- Sn₂ZrS₃Se₃ [P3m1, #156], at 2 gigapascals: r2SCAN+D3(BJ) volume 23.1 Å³/atom
- Ca2AuO2Cl [R-3m]: PBEsol mean electron mass 0.54 m_e
- CsTlInNbTe₄ [I222, #23]: r2SCAN energy of formation -0.60 eV/atom
- YFe2Ga2C [P4/mmm], +3% biaxial strain in the (001) plane, other dimensions held: HSE06 lowest optical phonon at the zone centre (negative if imaginary) 121.5 cm⁻¹